Compound, System, Theory, Remark, Result
the 180° domain wall on (100) in polar orthorhombic (Pca21) Hf0.75Ce0.25O2, "with the tetragonal pattern kept and the polar layers shifted by half a cell, cations ordered with one Ce in each 12-atom cell", r²SCAN+rVV10, -, "Hf mean bond length (domain interior) 2.151 Å; Ce mean bond length (domain interior) 2.299 Å; average hafnium bond length at the domain wall 2.161 Å; average cerium bond length at the domain wall 2.353 Å; avg. Ce bond length, DW migration TS 2.324 Å; avg. Hf bond length, DW migration TS 2.198 Å"
180° wall with an (010) wall plane in the polar o-phase (Pca2_1) of Hf0.5Zr0.5O2, "with the tetragonal pattern kept and the polar layers in register, cations ordered in planes that alternate along c, at -2% biaxial strain across the polar axis", r²SCAN+rVV10, -, "Hf mean bond length (domain interior) 2.126 Å; Zr mean bond length (domain interior) 2.142 Å; average hafnium bond length at the domain wall 2.205 Å; average zirconium bond length at the domain wall 2.215 Å; avg. Hf bond length, DW migration TS 2.164 Å; avg. Zr bond length, DW migration TS 2.178 Å"
180° wall with an (010) wall plane in the polar o-phase (Pca2_1) of HfO2, "with the tetragonal pattern reversed and the polar layers in register, which is locally Pbca, strained across the polar axis by +1.5% along a and 0% along b", r²SCAN+rVV10, -, "Hf mean bond length (domain interior) 2.151 Å; average hafnium bond length at the domain wall 2.149 Å; avg. Hf bond length, DW migration TS 2.179 Å"
180° wall with an (010) wall plane in the polar o-phase (Pca2_1) of Hf0.982Si0.018O2, "tetragonal pattern in antiphase across the wall, in-register polar layers, local Pbca (space group 61) arrangement, 168-site random-alloy model, one configuration only", r²SCAN+rVV10, -, Hf mean bond length (domain interior) 2.143 Å; Si mean bond length (domain interior) 1.858 Å; average hafnium bond length at the domain wall 2.143 Å
180° wall with an (110) wall plane in the polar o-phase (Pca2_1) of Hf0.75Zr0.25O2, "with the tetragonal pattern kept and the polar layers shifted by half a cell, cations ordered with one Zr in each 12-atom cell", r²SCAN+rVV10, -, "Hf mean bond length (domain interior) 2.144 Å; Zr mean bond length (domain interior) 2.159 Å; average zirconium bond length at the domain wall 2.197 Å; average hafnium bond length at the domain wall 2.158 Å; avg. Hf bond length, DW migration TS 2.161 Å; avg. Zr bond length, DW migration TS 2.182 Å"
180° wall with an (010) wall plane in the polar o-phase (Pca2_1) of Hf0.875Zr0.125O2, "tetragonal pattern in antiphase across the wall, in-register polar layers, local Pbca (space group 61) arrangement, 168-site random-alloy model, one configuration only", r²SCAN+rVV10, -, Hf mean bond length (domain interior) 2.144 Å; Zr mean bond length (domain interior) 2.157 Å; average hafnium bond length at the domain wall 2.142 Å
the 180° domain wall on (010) in polar orthorhombic (Pca21) Hf0.929Si0.071O2, "with the tetragonal pattern reversed and the polar layers in register, which is locally Pbca, one random arrangement of 168 sites", r²SCAN+rVV10, -, Hf mean bond length (domain interior) 2.145 Å; Si mean bond length (domain interior) 1.761 Å; average hafnium bond length at the domain wall 2.145 Å
180° wall with an (010) wall plane in the polar o-phase (Pca2_1) of Hf0.875Zr0.125O2, "continuous tetragonal order, polar layers lined up across the wall, single disorder realization, 216 sites", r²SCAN+rVV10, -, Hf mean bond length (domain interior) 2.144 Å; Zr mean bond length (domain interior) 2.157 Å; average hafnium bond length at the domain wall 2.160 Å; average zirconium bond length at the domain wall 2.176 Å
180° wall with an (010) wall plane in the polar o-phase (Pca2_1) of Hf0.929Y0.036Nb0.036O2, "tetragonal pattern in antiphase across the wall, in-register polar layers, local Pbca (space group 61) arrangement, 168-site random-alloy model, one configuration only", r²SCAN+rVV10, -, Hf mean bond length (domain interior) 2.145 Å; Y mean bond length (domain interior) 2.272 Å; Nb mean bond length (domain interior) 2.072 Å; average hafnium bond length at the domain wall 2.142 Å
180° wall with an (010) wall plane in the polar o-phase (Pca2_1) of Hf0.750Ce0.250O2, "continuous tetragonal order, polar layers lined up across the wall, single disorder realization, 216 sites", r²SCAN+rVV10, -, Hf mean bond length (domain interior) 2.156 Å; Ce mean bond length (domain interior) 2.311 Å; average hafnium bond length at the domain wall 2.166 Å; average cerium bond length at the domain wall 2.330 Å
180° wall with an (010) wall plane in the polar o-phase (Pca2_1) of Hf0.917Y0.042Nb0.042O2, "continuous tetragonal order, polar layers lined up across the wall, single disorder realization, 216 sites", r²SCAN+rVV10, -, Hf mean bond length (domain interior) 2.146 Å; Y mean bond length (domain interior) 2.270 Å; Nb mean bond length (domain interior) 2.070 Å; average hafnium bond length at the domain wall 2.162 Å; average niobium bond length at the domain wall 2.009 Å
180° wall with an (010) wall plane in the polar o-phase (Pca2_1) of Hf0.750Ti0.250O2, "tetragonal pattern in antiphase across the wall, in-register polar layers, local Pbca (space group 61) arrangement, 168-site random-alloy model, one configuration only", r²SCAN+rVV10, -, Hf mean bond length (domain interior) 2.139 Å; Ti mean bond length (domain interior) 2.053 Å; average hafnium bond length at the domain wall 2.139 Å; average titanium bond length at the domain wall 2.065 Å
α-PbO2-type TiO2 with 5 Hf for Ti in 8 formula units, "one quasi-random cell, stress-free, space group P1", r²SCAN+rVV10, not checked against measurements; the α-PbO2-type cell's phonons weren't tested, mean Hf–X distance (X = bonded atom) 2.067 Å; Hf-site ECoN 5.8; mean Ti–X distance (X = bonded atom) 1.949 Å; Ti-site ECoN 5.3
Hf-doped anatase TiO2 (4 Hf replacing Ti per 8 f.u.), "one SQS realization, zero-stress geometry, s.g. P21", r²SCAN+rVV10, not checked against measurements, mean Hf–X distance (X = bonded atom) 2.058 Å; Hf-site ECoN 5.9; mean Ti–X distance (X = bonded atom) 1.961 Å; Ti-site ECoN 5.9